1. O vacancy near the amorphous SiO<sub>2</sub>/amorphous InGaZnO<sub>4</sub> interface, layer: amorphous InGaZnO<sub>4</sub>, distance from interface 1: 4.2 Å, bonded atoms: 1 Ga + 2 In: HSE06 (remark: one site in one model; this method missed its lab check) isotropic 115In hyperfine splitting constant of the atom bearing the most spin density, in the +1 charge state 7440.6 MHz
2. the reaction Al(CH3)Cl* → AlCl* + CH3* on Al/Ni-terminated NiAl(110): r²SCAN+rVV10//rev-vdW-DF2 (remark: the same calculation in rev-vdW-DF2 missed its lab check) energy barrier for the surface reaction from the adsorbed initial state 0.73 eV
3. gas-phase reaction SbEt3 + H2O → SbEt2(OH) + C2H6: PBE0-D3(BJ) (remark: not checked against measurements; the barrier from the reactants' complex may be much higher) H<sub>TS</sub> − ΣH(separated reactants) at 298 K, one step 173.7 kJ/mol, entropy of activation at 298 K and 1 bar (elementary step, from separated reactants) -145 J/(mol K)
4. the gas-phase ion-pair formation e⁻ + Ti(NH3) → Ti⁻ + NH3⁺ + e⁻: CCSD(T)//ωB97X-D3(BJ) (remark: not checked against measurements) thermochemical threshold at 0 K 10.86 eV
5. Cu2O(100) with 5.6 bridging OH per nm² (a model of copper's native oxide), reaction AcOH → OAc* + H* (by O-H scission; AcOH = acetic acid), 1.43 nm² cell: r²SCAN+rVV10 atoms-in-molecules (AIM) charge of the reacting Cu atom at the transition state 0.69 e, atoms-in-molecules (AIM) charge of the reacting H atom at the transition state 0.65 e
6. α-cristobalite SiO<sub>2</sub>(101) with 4.9 single Si-OH groups per nm², reaction O-AlMe2* → O-Al(CH2)* + CH4 (hydrogen transfer between ligands; following O-H* + AlMe3 → O-AlMe2* + CH4; the grafted Al is bonded to one O and one OH of the surface), surface cell area 1.63 nm²: rev-vdW-DF2//r²SCAN+rVV10 (remark: not checked against measurements; a lower path may exist) energy barrier 2.98 eV
7. SiC (space group P63mc), C on Si's site at the double Shockley stacking fault (6,2) on (0001), 4H polytype, Zhdanov numbers counted towards the Si face, charge 0, relative to its cubic site in the bulk: r²SCAN (VASP) (remark: not checked against measurements) relative energy of the site in a cubic-stacked layer 0.9 Å from the fault centre towards the anion-terminated face 0.007 eV, segregation energy in a cubic-stacked layer 1.6 Å from the fault centre towards the cation face 0.008 eV, relative energy of the site in a cubic-stacked layer 3.5 Å from the fault centre towards the anion-terminated face 0.009 eV, segregation energy in a cubic-stacked layer 4.1 Å from the fault centre towards the cation face 0.017 eV, site energy at 13.5 Å from the fault center toward the anion face (hexagonal stacking) 0.044 eV
8. baddeleyite (zirconia), complex of aluminum on the zirconium site and nitrogen on the oxygen site (AlZr–NO), charge +2, on the O site with 3 Zr at 2.05 to 2.16 Å, atom: N with 2 O at 1.42 to 1.46 Å, 1 Al at 1.90 Å and 1 Zr at 2.45 Å, part of the defect: r²SCAN ΔSCF (remark: such values missed their lab check) N 1s core-level binding energy shift relative to substitutional N on the O site in charge state -1 5.86 eV, initial-state component of the N 1s XPS chemical shift, referenced to nitrogen substituting for oxygen in the -1 charge state 5.05 eV, N 1s XPS shift due to final-state effects (referenced to nitrogen substituting for oxygen in the -1 charge state) 0.81 eV
9. amorphous gallium zinc oxide with an atomic Ga:Zn ratio of 2:1, hydroxyl's O at interstitial H (charge +1): r2SCAN (remark: such values missed their lab check; a learned potential made the glass; some sites include a lasting rearrangement of the glass) average absolute ¹⁷O quadrupole coupling constant C_Q for 6 sites 5.15 MHz, lower end of the range of ¹⁷O C_Q magnitudes across 6 sites 3.34 MHz, largest absolute ¹⁷O quadrupole coupling constant C_Q among 6 sites 6.38 MHz, standard deviation (1σ) of the magnitude of the ¹⁷O quadrupolar coupling constant C_Q over 6 sites 1.17 MHz
10. Sb_W defect 4.6 Å below the W(100) surface: rev-vdW-DF2 (remark: this method missed its lab check on pure metals) energy change on replacing one tungsten atom with antimony drawn from gaseous SbH<sub>3</sub> less 3/2 H<sub>2</sub>, the removed atom going to solid tungsten 1.07 eV
11. aqueous ligand substitution [BiCl<sub>3</sub>(H<sub>2</sub>O)<sub>3</sub>] + Cl⁻ → [BiCl<sub>4</sub>(H<sub>2</sub>O)<sub>2</sub>]⁻ + H<sub>2</sub>O: PBE0-D3(BJ)/SMD//B3LYP-D4 with 12 explicit outer waters (remark: the same calculation in ωB97M-V/SMD missed its lab check; the method's mean absolute error on like measurements is 2.2 log units) log10 K<sub>assoc</sub> at T = 25 °C 0.5
12. an isolated pair of neutral Br and Cd atoms, lowest electronic state found, relative to the separate atoms: scalar-relativistic r²SCAN (remark: not checked against measurements) V(r = 0.7 Å) 826.2 eV, V(r = 0.8 Å) 507.8 eV, V(r = 0.9 Å) 310.3 eV, V(r = 1 Å) 191.3 eV, V(r = 1.1 Å) 120.4 eV, V(r = 1.2 Å) 77.26 eV
13. aqueous oxidation of the Si-C bond of Si(OSiH3)3-CH3 (a cluster model of a low-k organosilicate) by peracetic acid, 3 extra explicit H2O, [etchant] = 1 M, multistep oxidation pathway: ωB97M-V/SMD//B3LYP-D4 (remark: this method missed its lab check) Gibbs free energy of association of the separated reactants into the reactant complex at 25 °C 25.4 kJ/mol, ΔG<sub>IM</sub> relative to the sum of the isolated reactants (adduct intermediate, T = 25 °C) 93.9 kJ/mol, Gibbs energy ΔG of the post-reactive complex relative to the reactants at infinite separation (25 °C) -311.1 kJ/mol
14. free-standing (01-11) film of 6 cation layers cut from hexagonal (P-3m1) La2O3, orientation referred to a 3.9 Å × 3.9 Å × 6.1 Å cell, 2×1 periodic cell, after adsorption of 1 H<sub>2</sub>O per 55 Å² on each face: one-shot HSE06 on r²SCAN+rVV10 orbitals and geometries (remark: not checked against measurements; sensitive to the arrangement of H; the k-mesh can miss a band edge) VBM depth below the mean vacuum level of the two faces 5.96 eV, EA (average of both surfaces) 0.85 eV, calculated band-gap energy (counting any surface states) 5.12 eV
15. Ta(NH<sub>3</sub>)I<sub>2</sub>/ε-TaN(10-11) (N-terminated surface): rev-vdW-DF2 (remark: this method missed its lab check; some starts fell apart, so it may be short-lived) ΔE<sub>f</sub> [Ta(s), HI(g), NH<sub>3</sub>(g), H<sub>2</sub>(g) reference] -5.30 eV
16. silver (space group Fm-3m, cubic), freestanding 0.46-nm-diameter nanowire oriented along the [100] direction, 4 atoms per period: r2SCAN N<sub>broken</sub>/N<sub>bulk</sub> for bonds no longer than 3.48 Å in the ideal cut 58 %, proportion of under-coordinated atoms in the unrelaxed, as-cut geometry 100 %
17. thermally driven atomic layer deposition of TiAl on (110)-oriented, aluminum-terminated gamma TiAl via successive Ti(CH<sub>3</sub>)Cl<sub>3</sub>, Al(CH<sub>3</sub>)<sub>3</sub> and H<sub>2</sub> exposures, doses: 10 Pa for 2 s then 100 Pa for 10 s then 100 Pa for 10 s, with 5 s purges: a mean-field microkinetic model on rev-vdW-DF2 (worse than guessing on published processes) (remark: this model missed its lab check; growth from the precursor alone may be false; the model has no sink for the precursor's carbon, so any that stays limits growth; saturation is unsure, as dense layers rebuild the surface; no growth of TiAl, with solid TiC favoured; that may be false, as this functional puts deposition too far uphill; the precursor alone deposits more if its residues can form a compound; not yet steady) net growth per cycle (GPC) of Al at 300 °C 0.025 atoms/nm², net growth per cycle (GPC) of Ti at 300 °C 0.019 atoms/nm²
18. monoclinic HfO2 (space group P21/c), Se on O's site, on the O site with 3 Hf neighbours at a mean 2.08 Å, net spin 0 μB at charge +4 and 1 μB at charge +3, in a metastable form at charge +4: DD-r²SCAN (remark: it has rearranged away from the named sites; one charge is never the lowest (negative U)) mass-weighted atomic displacement between the relaxed +4 and +3 charge states 4.96 amu^½ Å, largest atomic displacement between the +4 and +3 charge states 0.50 angstrom
19. NH<sub>3</sub>-assisted hydrolysis of the Si–N bond in the silicon nitride cluster model Si(NH<sub>2</sub>)<sub>3</sub>-NH<sub>2</sub> in aqueous solution, associative attack at 1 molar etchant, with 3 more water molecules included explicitly: ωB97M-V/C-PCM//B3LYP-D4 (remark: this method missed its lab check; in ωB97M-V/SMD it lies below a neighboring minimum, so is no barrier from that side) ΔG‡(TS1) vs. separated reactants (Si–O formation + H transfer, 25 °C) 77.3 kJ/mol, relative free energy of the second transition structure (H transfer) at 25 °C, with the sum of the isolated reactants set to zero 76.2 kJ/mol
20. bare Pt(111), HfCl4 adsorbed on a full inhibitor layer of 3-hexyne (bound by hexyne → C6H9* + ½ H2; 3.0 per nm²), less one molecule per cell,, 1.67 nm² cell: transition-state theory on optB88-vdW//r²SCAN+rVV10 (remark: not checked against measurements; with estimated vibrations) Arrhenius E<sub>a</sub> for molecular desorption at 250 °C 1.14 eV, log10 of the rate constant for non-dissociative desorption in s⁻¹ at 150 °C 3.5, log10 of the rate constant for non-dissociative desorption in s⁻¹ at 250 °C 6.1, log10 of the rate constant for non-dissociative desorption in s⁻¹ at 350 °C 7.9
21. gas-phase dissociation MoO(OEt)⁻ → Mo(OEt)⁻ + O: ωB97M-V//ωB97X-D3(BJ) (remark: not checked against measurements) dissociation energy at 0 K 6.91 eV
22. conversion of [Ge(OH)<sub>5</sub>]⁻ to [GeCl(OH)<sub>4</sub>]⁻ in water that consumes one Cl⁻ and one H⁺ and releases one H<sub>2</sub>O: PBE0-D3(BJ)/SMD//B3LYP-D4 with no outer waters and a literature proton hydration energy (remark: not checked against measurements, and ωB97M-V/SMD's mean absolute error on binding constants is 8.1 log units) log K at 25 °C 13.7
23. bulk GaAs (F-43m) in which 3.12% of the arsenic sites are occupied by sulfur (impurity density 6.9×10²⁰ cm⁻³), periodically repeated neutral dopants, lattice constants fixed at the undoped r2SCAN values, no SOC: LAK on r²SCAN geometries (remark: not checked against measurements) ε<sub>F</sub> − ε<sub>c</sub> for rigid undoped-host bands at matched electron concentration 0.593 eV, DOS at the Fermi level in the rigid-band approximation (undoped host, same electron density) 4.2e+21 per eV per cm³
24. SrTiO<sub>3</sub> perovskite with 2 Er on Ti sites and 1 oxygen vacancy per 4 f.u., most stable configuration found, fully relaxed, Pm symmetry, pseudocubic a ≤ b ≤ c, clamped single-domain values at 0 K: LDA (remark: the same calculation in r2SCAN+rVV10 missed its lab check; omits the quantum motion that keeps real SrTiO3 non-polar) smallest eigenvalue of the static dielectric tensor 16.5, second-largest principal static dielectric constant 19.2, static dielectric constant κ along the highest-permittivity principal axis 26.3